DFT results

We ran DFT-r2SCAN on the (112) surface of NdNi2Sn2 (space group P4/nmm) (no spin) and found that its E_vac − E_F is 4.02 eV.
When a (11-23)-oriented NiAs-type CoSb surface is calculated with r2SCAN+rVV10, the E_vac − E_F is 4.58 eV.
When a (010)-oriented CuRhTe4 surface (space group P21/c, No. 14) is calculated with DFT-r2SCAN, the E_vac − E_F is 4.67 eV.
When the (02-21) surface of Zr3Pd4 (space group R-3) is calculated with DFT-r2SCAN, the E_vac − E_F is 3.67 eV.
When a (210)-oriented ordered W0.25Mo0.75 surface (space group Fm-3m, No. 225) is calculated with DFT-r2SCAN, the E_vac − E_F is 4.15 eV.
When the (0001) surface of HfNb2C2 (space group R-3m) is calculated with r2SCAN+rVV10, the E_vac − E_F is 4.79 eV.
We ran DFT-r2SCAN on a (10-13)-oriented DyGaZn surface (space group P63/mmc, No. 194) and found that its E_vac − E_F is 3.53 eV.
When a (10-12)-oriented RuV3Zr2 surface (space group P63/mmc, No. 194) is calculated with DFT-r2SCAN, the E_vac − E_F is 3.65 eV.
When the (1-10) surface of Ta3Ni7 (space group P-1) (no spin) is calculated with DFT-r2SCAN, the E_vac − E_F is 4.63 eV.
When a (100)-oriented Ag3CdMg6 surface (space group P21/m, No. 11) is calculated with DFT-r2SCAN, the E_vac − E_F is 3.73 eV.
We ran DFT-r2SCAN on a (11-2)-oriented Hf5N4Y surface (space group C2/m, No. 12) and found that its E_vac − E_F is 3.07 eV.
We ran DFT-r2SCAN on a (101)-oriented L10 CuNi surface (space group P4/mmm, No. 123) and found that its E_vac − E_F is 4.93 eV.
When a (210)-oriented pyrite-type Bi2Pt surface (space group Pa-3, No. 205) is calculated with DFT-r2SCAN, the E_vac − E_F is 4.35 eV.
We ran DFT-r2SCAN on the (111) surface of NbOs (space group Pm-3m) and found that its E_vac − E_F is 3.81 eV.
When the (131) surface of HfZrIr (space group Fmmm) is calculated with DFT-r2SCAN, the E_vac − E_F is 4.05 eV.
We ran DFT-r2SCAN on a (123)-oriented Al8Ir2V surface (space group Immm, No. 71) and found that its E_vac − E_F is 4.57 eV.
We ran DFT-r2SCAN on the (100) surface of Y5Ag2Si2 (space group Cmce) and found that its E_vac − E_F is 3.89 eV.
When a (111)-oriented B6La3Ru8 surface (space group Fmmm, No. 69) is calculated with DFT-PBEsol, the E_vac − E_F is 3.42 eV.
We ran DFT-r2SCAN on a (010)-oriented Ag3Ba3Cd2 surface (space group Cmcm, No. 63) and found that its E_vac − E_F is 2.24 eV.
We ran DFT-r2SCAN on a (103)-oriented Sb2Sc3Se surface (space group Immm, No. 71) and found that its E_vac − E_F is 3.65 eV.
When the (331) surface of YTaRu2 (space group Fm-3m) is calculated with DFT-r2SCAN, the E_vac − E_F is 3.44 eV.
When the (100) surface of ScHfGe4 (space group Amm2) is calculated with DFT-r2SCAN, the E_vac − E_F is 4.47 eV.
We ran DFT-r2SCAN on a (131)-oriented CoPtTi surface (space group Cmcm, No. 63) and found that its E_vac − E_F is 4.56 eV.
We ran DFT-r2SCAN on a (013)-oriented GaNi2Y2 surface (space group Immm, No. 71) (spin-paired calculation) and found that its E_vac − E_F is 3.41 eV.